{"formula": "Sb₂Se₂S", "sg": "R3̄m, #166", "xc": "r²SCAN+rVV10", "formation energy [eV per atom]": -0.28}